First-principles data

At the r2SCAN+rVV10 level, C10H9NO5S in P-1 shows an elastic shear modulus of 3.3 GPa, a Young modulus of 9.1 GPa, a negative ratio of transverse to axial strain of 0.37, a crystal density of 1.63 g/cm3, a B of 11.0 GPa and a universal anisotropy index A^U of 7.1.
At the r²SCAN level, Al₂Ca₄Mg in R3̄m shows a Vzz(Mg) of -0.10 ×10²¹ V/m², an EFG asymmetry (Mg) of 0.00, a size of the Mg NMR quadrupolar coupling CQ of 0.470 MHz, a max. NQR freq. (Mg) of 0.141 MHz, a Vzz(Al) of -0.29 ×10²¹ V/m² and an EFG asymmetry (Al) of 0.00.
According to r²SCAN, Tl2CrPaS4 in P2/m has a calculated electronic band gap of 0.0 eV.
According to r²SCAN, LaPd₄Sn₃Sr₂ in P4̄m2 has an abs. cross section per particle volume (small sphere in water, 400–700 nm) of 25 μm²/μm³ and an abs. cross section per particle volume (small sphere in water, 700–1350 nm) of 8.0 μm²/μm³.
According to r²SCAN, MgGa₂O₄ (magnesium gallium oxide) in Cm has an elastic constant C44 of 87.0 GPa, an elastic constant C55 of 83.9 GPa, an elastic constant C66 of 108 GPa, an elastic constant C15 of 25.2 GPa, an elastic constant C25 of -30.2 GPa and an elastic constant C35 of -3.5 GPa.
According to r²SCAN, BaAg12 in I4/mmm has a Ba 5d partial density of states at the Fermi level per eV per Ba atom of 0.55 and an Ag 4d partial density of states at the Fermi level per eV per Ag atom of 0.033.
At the r²SCAN level, AgAl₅Fe₄ in P4/mmm shows an E_form of -0.2 eV atom⁻¹.
At the r²SCAN level, CaInNY₂ in P4/mmm shows a color coordinate L* of 73, a redness (a*) of -4, a CIELAB b* of -1 and a chroma C* of 4.
According to HSE, C₁₆H₁₆N₂O₂Pd in P2₁/c has a calculated direct band gap of 3.07 eV and a calculated SOC-corrected band gap of 2.99 eV.
According to r²SCAN, Al₅Mg₂Pd₃ in Cmc2₁ has a real dielectric function ε1(633 nm) of -12 and an imaginary permittivity ε″ at 633 nm of 23.
At the r²SCAN level, Pt2InSn2 in P63/mmc shows a bulk modulus K of 118 GPa.
According to r²SCAN, Ir₆MnRu in P6̄m2 has an average Bader volume per Mn atom of 9.0 Å³, an average Bader volume per Ru atom of 12.4 Å³ and an average Bader volume per Ir atom of 15.1 Å³.
According to r²SCAN, Cu₂Sc₇Te₂ in Imm2 has a Sc–Cu nearest-neighbor distance of 2.65 Å and a Sc–Te nearest-neighbor distance of 2.94 Å.
According to r2SCAN+rVV10, Au₂NSr₈ in C2/m has an atomic volume of 39 Å³/atom.
According to r²SCAN, CuMnScSe₃ in P2₁/m has a Cu–Se nearest-neighbor distance of 2.40 Å, a Sc–Se nearest-neighbor distance of 2.68 Å and a Mn–Se nearest-neighbor distance of 2.79 Å.
At the r²SCAN level, ScZn11Ge in C2/m shows an atomic volume of 15 Å³/atom.